formula  case  functional  remark  initial-state O 1s core-level binding energy shift relative to the O average in the defect-free film [eV]
amorphous InGaZnO4 (cooled at 270 K/ps)  O atom (neighbours Zn at 1.94 Å (which has 4 O), In at 2.05 Å (5 O), In at 2.06 Å (5 O)), defect-free, quenched sample 2  DFT-r2SCAN  not checked against measurements; a learned potential made the glass  -0.67